## bare β-Mo2N(001), ordered monolayer of the amine C4H11N (R-NH2 → RNH2*, R = butyl), 3.69 molecules/nm², 2 per cell
rev-vdW-DF2 results
remark: this kind of calculation missed its lab check; r2SCAN+rVV10's magnetism here may be an artefact; such changes were mostly too negative
ΔΦ: -2.08 eV

## pristine MgO(100), ordered monolayer of the sulfonic acid C4H10O3S (R-SO3H → RSO3* + H*, R = butyl, H* on a surface anion), 3.79 molecules/nm², 1 per cell
rev-vdW-DF2 results
remark: this kind of calculation missed its lab check; such changes were mostly too negative
ΔΦ (vacuum level shift, no band bending): 1.87 eV

## pristine RuO2(110), ordered monolayer of the sulfonic acid C6H6O3S (R-SO3H → RSO3* + H*, R = phenyl, H* on a surface anion), 3.4 molecules/nm², 2 per cell
r²SCAN+rVV10 on rev-vdW-DF2 geometries results
remark: this kind of calculation missed its lab check; r2SCAN+rVV10's magnetism here may be an artefact; such changes were mostly too negative; without spin, though the layer may be magnetic
ΔΦ: -0.73 eV

## bare RuAl(110), ordered monolayer of the thiol C6H5F9S (R-SH → RS* + ½ H2, R = 1H,1H,2H,2H-perfluorohexyl), 2.28 molecules per nm², 2 per cell
rev-vdW-DF2 results
remark: this kind of calculation missed its lab check; r2SCAN+rVV10's magnetism here may be an artefact; such changes were mostly too negative
ΔΦ: -0.03 eV